Simulation summary

Al6AsNSb4 in P3m1; DFT (PBE); E_f: -0.09 eV/atom
Ti2AuCu in P4mm, (110) surface, 6.8 Å film; DFT (PBEsol); electronic density of states near the Fermi level (within about 0.2 eV): 1.051 states/eV per atom
ordered CdSe0.5Te0.5 in R3m, vanadium atom occupying a Cd lattice site (next to 3 Se and 1 Te), substitution level 1/14; DFT (PBE) (remark: doubtful: the moment doesn't fit the electron count, so bands are partly filled on this k-mesh); calculated ε(lowest unoccupied) − ε(highest occupied): 0.000 eV
Hf2W2N5 in C2/m, (010) surface, 6.4 Å film; rev-vdW-DF2 (remark: doubtful: it includes the strain energy of another functional's geometry); E_surf: 1.73 J/m²
Bi3SbTe6 in Pm, isolated sheet, 3-layer stack; r2SCAN+rVV10; calculated electronic band gap: 0.71 eV
GaB5P3As3 in P3m1, Zn atom occupying a B lattice site (site 3 of 5), substitution level 1/15; DFT-LDA; electronic density of states near the Fermi level (within about 0.4 eV): 0.062 states/eV per atom
ScGa2AlN4 in P-42m, Sn atom occupying an Al lattice site, substitution level 1/4; DFT (PBE); calculated maximum gap around the Fermi energy: 1.959 eV; calculated ε(lowest unoccupied) − ε(highest occupied): 0.000 eV
ordered Zr0.5Ti0.5N in R-3m; DFT (PBE); electronic density of states near the Fermi level (within about 0.2 eV): 0.410 states/eV per atom
GeSi14C in P3m1, Sn atom occupying a Ge lattice site, substitution level 1/4; DFT (PBEsol); electronic density of states near the Fermi level (within about 0.4 eV): 0.080 states/eV per atom
BiSbSTe2 in R3m, isolated sheet, 2-layer stack; PBE+D3(BJ); effective mass of electrons: 0.09 m₀
GaAl2P3 (010) surface in Cc, d_slab = 11.7 Å; HSE06@PBE; calculated electronic band gap: 1.92 eV
Cs2PbGeCl6 in Fm-3m; DFT (PBEsol); E_f: -1.48 eV/atom